First-principles data

triclinic K₃Os(SO₂)(CN)₄·H₂O [#2] | r2SCAN+rVV10 | CB effective mass me* at 16° from the a* direction 50 mₑ
monoclinic BKSe₄ [#15] | r2SCAN+rVV10 | me* at 19° from a 0.26 mₑ | effective electron mass at 19° to the ab-plane normal 2.4 mₑ | electron effective mass along b 7.5 mₑ
La2BiInO7 [Imma] | DFT (r2SCAN) | electron effective mass along the a axis 0.42 mₑ | electron m* (∥ c) 0.48 mₑ | electron effective mass along b 0.51 mₑ
β-Mg3As2 [P-3m1] | DFT (r2SCAN) | in-plane electron effective mass m*ab 0.36 mₑ | electron m* (∥ c) 0.25 mₑ
orthorhombic Ba₂InTe₅Ti [#36] | r2SCAN+rVV10 | electron effective mass along the a axis 6.6 mₑ | electron m* (∥ c) 7.4 mₑ | electron effective mass along b 18 mₑ
monoclinic F₈HgLiPd₂ [#12] | DFT (r2SCAN) | electron m* (∥ c) 1.6 mₑ
triclinic C₁₃H₃₂Br₂N₂O₂ [#1] | r2SCAN+rVV10 | electron mass 10° off the [111] direction 0.73 mₑ | conduction-band effective mass at 15° to the b direction 0.80 mₑ | electron mass 22° off the [111̄] direction 0.87 mₑ
rhombohedral CdCoF₆Tl₂ [#166] | r2SCAN+U | in-plane electron effective mass m*ab 0.58 mₑ | electron m* (∥ c) 0.57 mₑ
monoclinic PdS₃Si [#12] | r2SCAN+rVV10 | electron effective mass along b 0.40 mₑ | effective electron mass at 4° to the ab-plane normal 0.54 mₑ | me* at 4° from a 4.4 mₑ
rhombohedral F₁₂TcTl₂Zn₃ [#166] | DFT (r2SCAN) | in-plane electron effective mass m*ab 29 mₑ
orthorhombic BFeMnO₄ [#62] | r2SCAN+U | electron effective mass along b 2.6 mₑ | electron effective mass along the a axis 29 mₑ | electron m* (∥ c) 35 mₑ
trigonal mercury oxide [#154] | r2SCAN+rVV10 | in-plane electron effective mass m*ab 2.6 mₑ | electron m* (∥ c) 0.61 mₑ
monoclinic lead titanium oxide [#13] | DFT (r2SCAN) | electron effective mass at 2° from the c axis 0.69 mₑ | CB effective mass me* at 2° from the a* direction 1.8 mₑ | electron effective mass along b 1.9 mₑ
triclinic Ag₄F₇Li [#1] | DFT (r2SCAN) | conduction-band effective mass at 17° to the b direction 7.7 mₑ | effective electron mass at 18° to the ab-plane normal 23 mₑ
SrCaMn2O6 [Pmc21] | r2SCAN+U | electron effective mass along b 0.51 mₑ | electron m* (∥ c) 0.52 mₑ | electron effective mass along the a axis 0.52 mₑ
orthorhombic Li₂RbSe₄Ta [#40] | r2SCAN+rVV10 | electron m* (∥ c) 1.5 mₑ | electron effective mass along the a axis 2.1 mₑ | electron effective mass along b 9.4 mₑ